amorphous WO3 with 4.1 OH per nm² (a model of tungsten's native oxide), reaction O-H* + MoO2Br2 → O-MoOBr2(OH)*, 1.46 nm² cell
functional: ωB97M-V//r2SCAN+rVV10
remark: r2SCAN+rVV10 missed its lab check on barriers; a lower path may exist; one patch of a glass that a learned potential made
energy barrier with respect to the adsorbed state: 0.77 eV
ΔE‡ relative to the separated reactants: 0.00 eV

SeZn (F-43m), N_Se at the (111) intrinsic stacking fault, q = -1
functional: PBEsol on r2SCAN geometries
remark: not checked against measurements
dopant segregation energy at the site closest to the fault plane, taken from the side of the polar fault with the lower dopant energy, negative values meaning segregation is favored: 0.040 eV
minimum segregation energy over sites near the planar fault, for the side of the polar fault on which the defect has the lower energy, negative if bound to the fault: 0.014 eV

bare (-111) surface of monoclinic HfO₂, band of the Hf-Cl stretch of Cl bonded to Hf (one mode per cell) at the reacting site after the step HfCl4 → HfCl3* + Cl*, simulation cell of 1.3 nm²
functional: r2SCAN+rVV10
remark: such values missed their lab check in r2SCAN+rVV10; the product may have lower forms
ω_harm: 398 1/cm

monocation [Sn(C₂H₃N₃)(OH)(H₂O)₂]⁺ in water solution, distorted seesaw, singlet, ligand bound by 1 ring N, protonated at ring N; ligand, in any protonation state: 1,2,4-triazole
functional: ωB97M-V/SMD//B3LYP-D4 with no outer waters
HOMO energy: -9.411 eV
orbital energy of the possibly diffuse LUMO: 0.724 eV
implicit-solvent free energy of solvation: -284.6 kJ/mol
total dipole moment (COM origin): 10.12 D

non-crystalline In-Zn oxide of metal composition In:Zn = 5:1, In atom (bonded to 5 O; to 6 O without the defect; 2.32 Å from the defect) at an O vacancy (charge +2; the missing O was bonded to 4 In; nearest metals In at 2.1 Å, In at 2.2 Å, In at 2.3 Å, In at 2.3 Å and In at 3.4 Å)
functional: r2SCAN
remark: such values missed their lab check, which had only other elements; a learned potential made the glass; includes a lasting rearrangement of the glass
C_Q(¹¹⁵In): -222 MHz
asymmetry ηQ of the quadrupole coupling tensor: 0.77

amorphous SiO2 with 4.1 OH per nm², inhibitor layer of butyl(dimethylamino)dimethylsilane (bound by SiMe2(nBu)(NMe2) + H* → SiC6H15* + C2H7N), 1.45 nm² cell, 0.7 molecules per nm²
functional: r2SCAN+rVV10
remark: one patch of a glass that a learned potential made; the slab has a lower form
vdW surface coverage fraction: 0.31
maximum pinhole diameter: 8.2 Å
⟨z_top⟩ of the adsorbed molecules relative to the surface: 3.3 Å

the gas-phase reaction Pt(MeCp)Me3 + H2 → PtHMe3 + MeCpH
functional: PBE0-D3(BJ)
remark: not checked against measurements; a species has a lower, rearranged form
ΔH_298K for the reaction: 160.2 kJ/mol
entropy of reaction, ΔS_rxn (T = 298 K, P = 1 bar): 77 J/(mol K)

organosilicate glass (SiCOH) with one methyl group to each Si (modelled as Si22C22O33H66), one NH3 molecule
functional: transition-state theory on rev-vdW-DF2 on r2SCAN+rVV10 geometries
remark: not checked against measurements; the glass is a bond-switching model; uncertain by an order of magnitude or more; a real film may be far more permeable; in some cells what the saddle joins is unconfirmed, or the barrier is only a lower bound for its path, or a lower path may be missing, or one of the path's saddles is unconfirmed, so the barrier may be too low, or the top is approximate, as no saddle converged, or the gas only turns or shifts at the saddle
decadic logarithm of the gas permeability coefficient in mol/(m s Pa), low-concentration limit, 25 °C, median of 5 model cells: -17.0
decadic logarithm of the gas permeability coefficient in mol/(m s Pa), low-concentration limit, 200 °C, median of 5 model cells: -16.2
decadic logarithm of the gas permeability coefficient in mol/(m s Pa), low-concentration limit, 400 °C, median of 5 model cells: -15.7

Nb4V2Si5 (Ibam), r2SCAN structure, axes c < a < b
functional: HSE06
⟨vF⟩: 3.47 ×10⁵ m/s

MoSi₂ (I4/mmm), vacancy-assisted Li migration, replacing silicon, with a silicon-site vacancy as its partner
functional: optB86b-vdW on r2SCAN geometries
remark: not checked against measurements; activation energies built on it missed their lab check
migration energy in the (001) plane: 0.34 eV
upper bound on the migration barrier for three-dimensional diffusion: 1.80 eV
peak energy of the highest impurity–vacancy exchange step, measured from the most strongly bound impurity–vacancy pair: 0.09 eV

lone molybdenum adatom on monolayer MoS₂
functional: r2SCAN+rVV10
remark: functionals disagree on its spin
adatom–S bond length (shortest) at the most stable site: 2.52 Å
adsorption height at the most stable site, measured from the clean surface's topmost atom: 1.72 Å
Bader charge at the preferred adsorption site: 0.66 e
unsigned Hirshfeld spin moment of the adatom in its ground-state adsorption site: 4.37 μB

substitutional V on the Mo site next to a vacancy of Se in a freestanding 2H-MoSe₂ monolayer
functional: rev-vdW-DF2
remark: such values missed their lab check
trap level Et − Ev (0/+): -0.23 eV
trap depth Ec − Et (0/+): 1.72 eV
vacuum-referenced (+1/0) charge transition level: -5.76 eV
trap level Et − Ev (−/0): 0.49 eV
trap depth Ec − Et (−/0): 1.00 eV
vacuum-referenced (0/-1) charge transition level: -5.04 eV

gaseous AsOBr2⁻, singlet, anion of: dibromooxoarsenic
functional: ωB97X-D3(BJ)
interatomic distance d(As-O): 1.622 Å
distance from the arsenic centre to a ligand bromine atom: 2.496 Å
angle between two As–Br bonds: 96 degrees
∠Br–As–O: 105 degrees

monoclinic P21/c HfO₂ doped with 6.25% Ti on the cation sites, +2% biaxial strain relative to the polar phase's (001) plane, lowest-energy orientation for this phase, one Hf₃₀Ti₂O₆₄ SQS cell
functional: PBEsol
remark: not checked against measurements
εr^S (static, mean): 19.4
static out-of-plane κ at fixed strain, long and twofold axes in the film plane: 22.6
mean electronic dielectric constant: 5.07
smallest principal component of the clamped static dielectric tensor: 15.9
intermediate principal static κ at fixed strain: 19.5
largest principal static dielectric constant at fixed strain: 22.7

zinc-blende BP, Niᵢ, neutral charge state
functional: r2SCAN + T-matrix and Boltzmann transport
remark: this method missed its lab check
lattice thermal conductivity at 300 K for a defect concentration of 1 × 10¹⁷ cm⁻³: 470 W/m·K
lattice component of the thermal conductivity at 300 K with 1 × 10¹⁸ defects per cm³: 454 W/m·K
lattice thermal conductivity at 300 K for a defect concentration of 1 × 10¹⁹ cm⁻³: 393 W/m·K
lattice thermal conductivity at 300 K for a defect concentration of 1 × 10²⁰ cm⁻³: 219 W/m·K
phonon thermal conductivity at 300 K and a defect density of 1 × 10²¹ cm⁻³: 63.9 W/m·K

B₄Ti₃ (Immm), r2SCAN-optimized geometry with lattice parameters a < b < c
functional: r2SCAN
ballistic conductance per unit area across the (111) plane: 0.611 ×10¹⁵ S/m²

one additional Na atom in an H-free amorphous SiOC network with 9% C, q = +1, EF = Eg/2 above the VBM, average of the lowest-energy sites of all cells
functional: r2SCAN
remark: not checked against measurements; the glass is a bond-switching model
formation energy with μ_Na = E(bulk Na): -1.76 eV
dissolution energy with respect to a free Na atom: -2.83 eV

fragmentation of an isolated Mg(SH)₂ molecule into Mg(SH)⁻ and SH upon electron attachment
functional: PBE0-D3(BJ)//ωB97X-D3(BJ)
remark: not checked against measurements
thermochemical onset at 0 K: 2.08 eV

hexagonal ZnO (P63mc) in which Zr substitutes for 2.08% of the Zn (dopant concentration 8.8×10²⁰ cm⁻³), periodic dopants in the neutral charge state, lattice vectors of the r2SCAN-relaxed undoped host, spin-orbit effects omitted
functional: HSE06 on r2SCAN geometries
remark: not checked against measurements
Fermi level position above the CBM: 1.473 eV

bare β-Si3N4(0001), etch step SF4(g) → 3 F (each on 1 Si) + SF (on 1 N), with the surface's Si-N parted (SF4 breaking its S-F bond), 1.50 nm² cell
functional: r2SCAN+rVV10
remark: the surface is metastable, as it has a lower form
calculated electronic band gap of the thin slab prior to the step, with surface states included: 2.87 eV
calculated E_gap (thin slab, incl. surface states, products adsorbed): 0.80 eV

α-AlF₃, Mo_{Al}, using elemental reference phases for the atomic chemical potentials
functional: HSE06
remark: a hybrid suits this metal reservoir poorly; not checked against measurements
formation energy for EF in the middle of the band gap: 5.40 eV
favored charge state for the Fermi level at the gap center: 0.00 e
defect formation energy at the valence band maximum (q = +3): -1.97 eV
defect formation energy at the valence band maximum (q = +2): -1.38 eV
defect formation energy at the valence band maximum (q = +1): 0.91 eV
defect formation energy at the valence band maximum (q = 0): 5.40 eV

gaseous RuF3⁺, triplet, cation of: ruthenium trifluoride
functional: B2GP-PLYP-D3(BJ)//ωB97X-D3(BJ)
remark: the singlet is spin-contaminated, so the true gap is probably about twice this; a ground state's spin is unsure
Eel(S = 0) − Eel(S = 1): 0.36 eV

Ge, Cuᵢ
functional: r2SCAN with HSE06 band edges + a hydrogenic model with r2SCAN's band mass
remark: an unsure finite-size correction; a lower state may be missing; spin-orbit coupling matters here, and is left out; too shallow, from the light mass at Γ; less sure for a partly filled d or f shell; this method missed its lab check
trap level Et − Ev (0/+): 0.76 eV
trap depth Ec − Et (0/+): 0.00 eV
experiment: Ge (Fd-3m): defect level above the valence band 0.23 eV (single crystal, for Cu, interstitial, deep donor, DLTS), defect level above the valence band 0.23 eV (for Cu, interstitial Cu, deep donor, level H3, p-type, DLTS)

wurtzite GaN alloyed with Zn and Si at 12.5% and 12.5% of the cation sites, respectively, fully relaxed Ga₃₆Zn₆Si₆N₄₈ supercell, one special quasi-random structure
functional: r2SCAN+rVV10
average Bader charge of Ga: 1.67 e
average Bader charge of Si: 3.14 e
average Bader charge of Zn: 1.12 e
average Bader charge of N: -1.79 e

[Hg(NH₃)₃(H₂O)₂]²⁺ in aqueous solution, trigonal-bipyramidal geometry, singlet state
functional: B3LYP-D4/C-PCM with 12 explicit outer waters
⟨r(Hg–NH₃)⟩: 2.247 Å
mean mercury–oxygen distance for inner-sphere water ligands: 2.723 Å
number of hydrogen bonds donated to outer-sphere water molecules: 8
number of solute–outer water hydrogen bonds with the solute as acceptor: 2

second transition state in the aqueous cleavage of the Si-O bond of Si(OH)3-OCH3 (a cluster model of deposited SiO2) by F⁻, 3 further explicit waters, etchant at 1 mol/L, associative path; at this point: Si-O breaks and 2 H transfers
functional: B3LYP-D4/C-PCM
Si-O bond distance (bond to the leaving group): 2.138 Å
imaginary frequency magnitude: 149 1/cm

oxygen vacancy in amorphous indium–gallium–zinc oxide (In:Ga:Zn atomic ratio 2:1:1), sample #5, 171 atoms
functional: HISS
remark: a learned potential made the glass; not checked against measurements
effective long-range hopping barrier with the deepest site as energy zero, charge +2: 1.65 eV

a-InGaZnO₄ (low density, 4.75 g/cc), O atom (bonded to 1 In, 1 Ga and 2 Zn at 1.84 to 2.25 Å), quenched sample no. 6, free of defects
functional: r2SCAN
remark: such values missed their lab check; a learned potential made the glass
NQCC C_Q for ¹⁷O: -2.73 MHz
asymmetry ηQ of the quadrupole coupling tensor: 0.22

C_Ru in Ru(0001) (site depth 2.1 Å), off-site relaxation of C
functional: RPBE on rescaled rev-vdW-DF2 geometries
remark: the same calculation in rev-vdW-DF2 missed its lab check on pure metals
reaction energy for C substitution on the Ru site, consuming CH₄(g) and producing 2 H₂(g) and Ru(s): 4.22 eV
seg. energy (ref. like site at depth 4.2 Å, negative favors this site): -0.42 eV

SiF2I2 adsorbed on Si-terminated C54-TiSi2(111)
functional: optB88-vdW//rev-vdW-DF2
remark: the same calculation in rev-vdW-DF2 missed its lab check
adsorption energy, with more negative values meaning stronger binding: -0.58 eV
E_form using HF, SiH₄, HI and H₂ gases as references: -4.48 eV

cyclo[C(CH₂CH₃)CH₂CH₂CH₂CH₂]* + * → cyclo[C(CH₂CH₃)CH₂CH₂CH₂CH]* + H* over Co(0001)
functional: RPBE//rev-vdW-DF2
intrinsic activation energy of the surface step, from the adsorbed reactant: 0.46 eV

amorphous InGaZnO_x (In/Ga/Zn molar ratio 1/3/6), Ga atom (bonded to 4 O; 3.29 Å from the defect) at an O vacancy (charge +2; the missing O was bonded to 1 In and 2 Zn; nearest metals In at 2.1 Å, Zn at 2.3 Å, Zn at 3.0 Å, Ga at 3.3 Å and Zn at 3.4 Å)
functional: r2SCAN
remark: not checked against measurements; a learned potential made the glass; without the cell's charged background, about 0.2 eV higher per unit of positive charge; with the core hole its sign may differ
initial-state chemical shift of the Ga 1s binding energy from its mean in the defect-free film: 0.51 eV
initial-state chemical shift of the Ga 1s XPS binding energy from the same atom's defect-free value: 0.17 eV